With r²SCAN, we obtain for orthorhombic InSn4 [Cmmm] an interband ε2 at 0.5 eV of 99, an interband ε2 at 0.75 eV of 67, an interband ε2 at 1 eV of 46, an interband ε2 at 1.25 eV of 48, an interband ε2 at 1.5 eV of 42 and an interband ε2 at 2 eV of 28.